DFT results

compound, case, theory, remark, desorption energy (E_des) of the etch product [eV]
ScF3(100) at its fivefold site, "reaction Sc* + 3 F* → Sc vacancy + ScF3(g) at a top Sc atom (originally bonded to 5 F), 1.62 nm² cell", rev-vdW-DF2//r²SCAN+rVV10, not checked against measurements; the vacancy's form may be peculiar to r2SCAN+rVV10, 5.05